Q: What does r2SCAN give for anatase TiO2 (I41/amd) with Si on 6.25% of the Ti sites (1.8×10²¹ cm⁻³) (periodic array of neutral dopants, at the undoped r2SCAN lattice, no spin-orbit coupling) (remark: not checked against measurements)?
A: The shift of the valence band maximum on doping, referenced to the host atomic cores is 0.065 eV, the unfolded spectral weight of the valence band maximum is 96 %, the Si-projected weight of the valence-band edge is 0.0 %, the E_C(doped) − E_C(undoped) with the host cores aligned is 0.072 eV, the Bloch spectral weight of the CB edge is 93 % and the proportion of the CBM wavefunction residing on Si is 0.1 %.

Q: What does TASK on r2SCAN geometries give for AlSb (F-43m) with Be on 1.56% of the Al sites (2.7×10²⁰ cm⁻³) (periodic array of neutral dopants, at the undoped r2SCAN+rVV10 lattice, no spin-orbit coupling) (remark: not checked against measurements)?
A: The shift of the valence band maximum on doping, referenced to the host atomic cores is 0.050 eV, the unfolded spectral weight of the valence band maximum is 98 %, the Be-projected weight of the valence-band edge is 0.4 %, the E_C(doped) − E_C(undoped) with the host cores aligned is 0.029 eV, the Bloch spectral weight of the CB edge is 100 % and the proportion of the CBM wavefunction residing on Be is 0.3 %.

Task: estimate the r2SCAN result for zinc-blende SiC (3C, F-43m) with 6.25% Mg substitution on the C sublattice (3.0×10²¹ dopants/cm³) (neutral dopants in a periodic supercell, lattice constants fixed at the undoped r2SCAN values, 3m site symmetry, without SOC) (remark: not checked against measurements; another form is close in energy, and other methods may prefer it).
Answer: shift of the valence band maximum on doping, referenced to the host atomic cores -0.325 eV, unfolded spectral weight of the valence band maximum 62 %, Mg-projected weight of the valence-band edge 0.5 %, E_C(doped) − E_C(undoped) with the host cores aligned -0.126 eV, Bloch spectral weight of the CB edge 74 % and proportion of the CBM wavefunction residing on Mg 0.9 %

Q: What does LAK on r2SCAN geometries give for Zn2SnO4 (P4122) with Si on 6.25% of the Sn sites (7.7×10²⁰ cm⁻³) (periodic array of neutral dopants, at the undoped r2SCAN lattice, no spin-orbit coupling) (remark: not checked against measurements)?
A: The shift of the valence band maximum on doping, referenced to the host atomic cores is 0.016 eV, the unfolded spectral weight of the valence band maximum is 98 %, the Si-projected weight of the valence-band edge is 0.0 %, the E_C(doped) − E_C(undoped) with the host cores aligned is 0.006 eV, the Bloch spectral weight of the CB edge is 100 % and the proportion of the CBM wavefunction residing on Si is 0.7 %.

Q: What does LAK on r2SCAN geometries give for hexagonal SiC (4H, P6₃mc) with 1.3×10²¹ Cd atoms/cm³ occupying 2.78% of the C positions (neutral dopant in a periodic supercell, hexagonal site with 4 Si neighbors, undoped r2SCAN lattice parameters, 3m site symmetry, without SOC) (remark: not checked against measurements; another form is close in energy, and other methods may prefer it)?
A: The shift of the valence band maximum on doping, referenced to the host atomic cores is -0.151 eV, the unfolded spectral weight of the valence band maximum is 83 %, the Cd-projected weight of the valence-band edge is 0.5 %, the energy of the minority-spin valence band edge relative to the majority-spin edge is 0.002 eV, the E_C(doped) − E_C(undoped) with the host cores aligned is 0.057 eV and the Bloch spectral weight of the CB edge is 80 %.

Task: estimate the r2SCAN result for AlAs (space group F-43m) doped with 6.8×10²⁰ cm⁻³ Si occupying 3.12% of the As sublattice (periodic dopants in the neutral charge state, lattice vectors of the r2SCAN-relaxed undoped host, spin-orbit effects omitted) (remark: not checked against measurements).
Answer: shift of the valence band maximum on doping, referenced to the host atomic cores 0.160 eV, unfolded spectral weight of the valence band maximum 85 %, Si-projected weight of the valence-band edge 9.6 %, E_C(doped) − E_C(undoped) with the host cores aligned 0.037 eV, Bloch spectral weight of the CB edge 99 % and proportion of the CBM wavefunction residing on Si 0.9 %

Q: What does r2SCAN give for BAs (space group F-43m) doped with 5.7×10²⁰ cm⁻³ Sn occupying 1.56% of the B sublattice (periodic dopants in the neutral charge state, lattice vectors of the r2SCAN-relaxed undoped host, spin-orbit effects omitted) (remark: not checked against measurements)?
A: The shift of the valence band maximum on doping, referenced to the host atomic cores is -0.003 eV, the unfolded spectral weight of the valence band maximum is 98 %, the Sn-projected weight of the valence-band edge is 1.5 %, the E_C(doped) − E_C(undoped) with the host cores aligned is -0.061 eV, the Bloch spectral weight of the CB edge is 98 % and the proportion of the CBM wavefunction residing on Sn is 3.0 %.

Task: estimate the TASK on r2SCAN geometries result for cubic BN (F-43m) with Sn on 1.56% of the B sites (1.3×10²¹ cm⁻³) (periodic array of neutral dopants, at the undoped r2SCAN lattice, no spin-orbit coupling) (remark: not checked against measurements).
Answer: shift of the valence band maximum on doping, referenced to the host atomic cores -0.013 eV, unfolded spectral weight of the valence band maximum 97 %, Sn-projected weight of the valence-band edge 1.0 %, E_C(doped) − E_C(undoped) with the host cores aligned -0.125 eV, Bloch spectral weight of the CB edge 98 % and proportion of the CBM wavefunction residing on Sn 7.8 %